DFT results

With MACE-MPA-0 (machine-learned potential), we obtain for Mg substituting for Al in In3GaAl2N6 (C2) (1 in 8) a ΔE_sub of 1.82 eV.
Calculations on In_Nb in orthorhombic Nb1 Pd2 (Immm) (1 out of 9) with PET-OMAD-S (machine-learned potential) yield a ΔE_sub of 0.46 eV.
With GAM, we obtain for Bi_Nb (site 2 of 2) in beta-NbPt3 (1 out of 8) a ΔE_sub of 2.05 eV.
With r²SCAN+SOC, we obtain for Ru_Rh in L21 Rh2CuSn (1 out of 16) a ΔE_sub of 1.04 eV.
Calculations on Se_P in tetragonal Ba4 P2 S1 (I41/amd) (1 out of 8) with r²SCAN+SOC (remark: doubtful: it includes the strain energy of another functional's geometry) yield a ΔE_sub of -1.44 eV.
With hybrid DFT (HSE06), we obtain for Zn substituting for Pd in YPt5Pd2 (Pbam) (1 in 8) a ΔE_sub of -1.05 eV.
Calculations on Cu_Ni (3-fold site) in monoclinic Ge4 Nb1 Ni3 Ti4 (Pm) (1 out of 6) with hybrid DFT (HSE06) yield a ΔE_sub of 0.59 eV.
With DFT (r2SCAN), we obtain for B_O in trigonal N1 O1 Zr6 (P-31c) (1 out of 4) a ΔE_sub of 5.52 eV.
With SevenNet-0 (machine-learned potential), we obtain for Mn_Ru in tetragonal Al4 Co2 Ni1 Ru1 (P4/mmm) (1 out of 4) a ΔE_sub of 0.77 eV.
With DFT-PBEsol, we obtain for S substituting for Br in Ba2AuO2Br (R-3m) (1 in 4) a ΔE_sub of 2.44 eV.
Calculations on I substituting for Se (site 1 of 2) in Pb4SSe3 (Cmmm) (1 in 12) with hybrid DFT (HSE06) (remark: doubtful) yield a ΔE_sub of 0.93 eV.
With DFT (r2SCAN), we obtain for Ni_Cu (6-fold site) in rhombohedral Co3 Cu3 S8 (R-3m) (1 out of 6) a ΔE_sub of -1.29 eV.
Calculations on Re_Au in B11 TiAu (P4/nmm) (1 out of 16) with r²SCAN+SOC (remark: doubtful: it includes the strain energy of another functional's geometry) yield a ΔE_sub of 1.80 eV.
Calculations on Sn_V in tetragonal iron vanadate (I-4m2) (1 out of 4) with DFT (r2SCAN) (remark: doubtful) yield a ΔE_sub of 6.25 eV.
Calculations on Br_Se in rhombohedral S4 Sc5 Se1 (R-3m) (1 out of 4) with PET-MAD-S 1.6 (machine-learned potential) yield a ΔE_sub of 1.18 eV.
Calculations on W_Mn in cubic Cr1 Fe1 Ga1 Mn1 (F-43m) (1 out of 8) with optB86b-vdW (remark: doubtful: it includes the strain energy of another functional's geometry) yield a ΔE_sub of 1.51 eV.
With DFT-PBEsol, we obtain for Cu substituting for Ag in MgY2Ag (Fm-3m) (1 in 8) a ΔE_sub of 0.45 eV.
Calculations on Pb_Sn (site 2 of 2) in trigonal Ge2 Se10 Sn3 (P-3m1) (1 out of 9) with rVV10 yield a ΔE_sub of 0.76 eV.
With DFT (r2SCAN), we obtain for Y_Sc (site 3 of 3) in trigonal Al1 N6 Sc5 (P-3m1) (1 out of 20) (remark: doubtful) a ΔE_sub of 1.25 eV.
With r²SCAN+D3(BJ)-ATM+SOC, we obtain for Si_Al (4-fold site) in orthorhombic Ag4 Al3 La2 Zn1 (C222) (1 out of 9) (remark: doubtful: it includes the strain energy of another functional's geometry) a ΔE_sub of -0.10 eV.
Calculations on Co_Cr in α-chromium (1 out of 32) with DFT (r2SCAN) (remark: doubtful) yield a ΔE_sub of -7.44 eV.
Calculations on Ag_In in monoclinic indium germanate (1 out of 6) with DFT (LDA) (remark: doubtful: it includes the strain energy of another functional's geometry) yield a ΔE_sub of 5.13 eV.
Calculations on Te_Se in tetragonal As1 La2 Se1 (P4/mmm) (1 out of 8) with PET-OMat-S (machine-learned potential) yield a ΔE_sub of 1.01 eV.
Calculations on Ge substituting for Sn in SrSnO3 (Imma) (1 in 6) with hybrid DFT (HSE06) yield a ΔE_sub of 0.28 eV.
With AM05, we obtain for Br_S (next to 3 Mg and 3 Pb) in monoclinic Mg2 Pb3 S3 Se2 (C2/m) (1 out of 9) (remark: doubtful: it includes the strain energy of another functional's geometry) a ΔE_sub of 0.61 eV.
With PET-OMat-S (machine-learned potential), we obtain for Sb_Ge in orthorhombic Ge4 Rh5 Sr2 (Fmmm) (1 out of 12) a ΔE_sub of 0.24 eV.
With DFT (r2SCAN), we obtain for Na_Sn in ordered chalcopyrite zinc tin phosphide (1 out of 8) a ΔE_sub of 1.94 eV.
With PET-OMat-S (machine-learned potential), we obtain for Si_Ga (site 2 of 2) in orthorhombic Ga4 In1 Te7 (Pmn21) (1 out of 8) a ΔE_sub of 0.55 eV.
Calculations on Mg_Ag (4-fold site) in orthorhombic Ag3 Al4 Sr2 Zn1 (C222) (1 out of 9) with AM05 yield a ΔE_sub of 0.51 eV.
With hybrid DFT (HSE06), we obtain for Ir_Zn in hexagonal zinc telluride (P6422) (1 out of 12) (remark: doubtful) a ΔE_sub of 2.26 eV.
Calculations on As_S (site 1 of 2) in hexagonal zirconium disulfide (P63mc) (1 out of 16) with PET-OMat-S+D3(BJ) (machine-learned potential) yield a ΔE_sub of 2.78 eV.
With hybrid DFT (HSE06), we obtain for Ag_Zn (site 1 of 3) in tetragonal Ca2 Pd1 Si3 Zn4 (P-4m2) (1 out of 12) a ΔE_sub of 0.26 eV.